DFT results

* Al$_{3}$PtTa$_{2}$ (R$\bar{3}$m), neutral Pt-on-Al antisite defect, 24-atom cell, from the pure elements: DFT-PBEsol energy of formation -0.11 eV
* IrNb (P4/mmm), Lu substituting for Nb, 25% Lu: DFT-r2SCAN cell length a 2.954 Å, c-axis lattice parameter 3.774 Å, average bond length at the dopant site (12 nearest neighbors) 2.861 Å, change in cell volume per atom 3.943 %